{"formula": "Bi2InS4", "sg": "Pbam, #55", "xc": "r2SCAN", "avg. Bader vol. (Bi) [Å³]": 25.0, "avg. Bader vol. (In) [Å³]": 15.4, "avg. Bader vol. (S) [Å³]": 26.9}
{"formula": "C15H20O4S", "sg": "P-1, #2", "xc": "r2SCAN+rVV10", "conduction-band effective mass at 2° from the a axis [m_0]": 5.5, "electron mass 14° off the [01−1] direction [m_0]": 20, "electron mass 11° off the [011] direction [m_0]": 44}